Simulation summary

* TaLaBaO5 (space group P21/c): r2SCAN density 7.30 g/cm³, cohesive energy 6.97 eV/atom
* orthorhombic Mo$_2$C: r2SCAN density 9.09 g/cm³, energy above competing phases -27 meV/atom, cohesive energy 6.42 eV/atom, states at Fermi level 0.52 per eV per atom [measured: density 9.18 g/cm³ (β, orthorhombic); Mo2C (β, hexagonal, P63/mmc): cohesive energy 7.18 eV per atom (atomization energy from thermochemical data at 298 K)]
* AgAsSe$_3$ (space group I4/mmm, #139): r2SCAN+rVV10 density 5.91 g/cm³, energy above competing phases 140 meV/atom, cohesive energy 2.85 eV/atom, states at Fermi level 0.25 per eV per atom
* Re$_2$MoNaO$_6$ (space group P-1, #2): r2SCAN density 8.83 g/cm³, energy above competing phases 66 meV/atom, cohesive energy 5.66 eV/atom
* LiAuSe2 (space group C2/m): r2SCAN+rVV10 density 6.93 g/cm³, energy above competing phases 28 meV/atom, cohesive energy 3.26 eV/atom, states at Fermi level 0.10 per eV per atom
* Zn$_2$La$_2$BN$_3$ (space group Cmcm, #63): r2SCAN density 6.47 g/cm³, energy above competing phases 142 meV/atom, cohesive energy 4.97 eV/atom, states at Fermi level 0.09 per eV per atom
* Ir6Ge (space group I4/mmm): r2SCAN density 19.18 g/cm³, energy above competing phases 249 meV/atom, cohesive energy 6.51 eV/atom, states at Fermi level 0.95 per eV per atom
* AgBI$_4$ (space group P-42c, #112): r2SCAN density 4.52 g/cm³, cohesive energy 2.51 eV/atom
* Ru$_3$P$_4$ (space group P2$_1$/m, #11): r2SCAN+rVV10 density 7.02 g/cm³, energy above competing phases 98 meV/atom, cohesive energy 5.46 eV/atom, states at Fermi level 0.30 per eV per atom
* Be$_6$Mn$_3$Nb$_4$ (space group R-3m, #166): r2SCAN density 6.07 g/cm³, cohesive energy 4.59 eV/atom, states at Fermi level 0.532 per eV per atom
* MoAl$_2$Se$_4$ (space group P6$_3$/mmc, #194): r2SCAN+rVV10 density 4.97 g/cm³, energy above competing phases 240 meV/atom, cohesive energy 4.11 eV/atom
* La2PtO5 (space group C2/c): r2SCAN density 7.87 g/cm³, energy above competing phases 74 meV/atom, cohesive energy 6.02 eV/atom
* CuSe (space group F-43m, #216), spin-restricted: r2SCAN+rVV10 density 5.96 g/cm³, cohesive energy 3.59 eV/atom, states at Fermi level 0.791 per eV per atom [measured: CuSe (P63/mmc): cohesive energy 603 kJ/mol (heats of formation); CuSe (klockmannite (α), P63/mmc): density 5.99 g/cm³]
* CoSi2Bi (space group P-3m1), no spin: r2SCAN+rVV10 density 7.37 g/cm³, cohesive energy 4.52 eV/atom, states at Fermi level 0.242 per eV per atom
* La$_2$Sr$_3$As$_4$ (space group R-3m, #166): r2SCAN density 4.81 g/cm³, energy above competing phases 126 meV/atom, cohesive energy 4.20 eV/atom
* olivine-type Al$_2$BeO$_4$: r2SCAN density 3.71 g/cm³, energy above competing phases -17 meV/atom, cohesive energy 6.42 eV/atom [measured: density 3.7 g/cm³]
* ScFeZn$_2$O$_5$ (space group Pbam, #55): r2SCAN+U density 4.98 g/cm³, energy above competing phases 15 meV/atom
* MnAg$_2$BaO$_6$ (space group Pnma, #62): r2SCAN density 5.49 g/cm³, energy above competing phases 123 meV/atom, cohesive energy 4.07 eV/atom
* Ag$_3$LuBr$_6$ (space group P-31c, #163): r2SCAN+rVV10 density 5.87 g/cm³, energy above competing phases 24 meV/atom, cohesive energy 3.36 eV/atom
* Nb$_6$NiS$_8$ (space group P-3, #147): r2SCAN+rVV10 density 5.50 g/cm³, energy above competing phases 208 meV/atom, cohesive energy 5.71 eV/atom, states at Fermi level 0.33 per eV per atom
* TiRh3Bi12 (space group R-3): r2SCAN+rVV10 density 10.25 g/cm³, energy above competing phases 107 meV/atom, cohesive energy 3.40 eV/atom, states at Fermi level 0.40 per eV per atom
* NiLaKN$_2$ (space group C2/m, #12): r2SCAN density 4.44 g/cm³, energy above competing phases 61 meV/atom, cohesive energy 4.45 eV/atom, states at Fermi level 0.39 per eV per atom
* Au$_3$SeF (space group P2$_1$/c, #14): r2SCAN+rVV10 density 12.58 g/cm³, energy above competing phases 54 meV/atom, cohesive energy 3.44 eV/atom, states at Fermi level 0.16 per eV per atom
* ZrF$_4$ (space group P2$_1$/c, #14): r2SCAN density 4.62 g/cm³, energy above competing phases -1166 meV/atom, cohesive energy 5.89 eV/atom [measured: ZrF4 (C2/c): cohesive energy 5.85 eV per atom (heats of formation); ZrF4 (monoclinic, C2/c): density 4.54 g/cm³]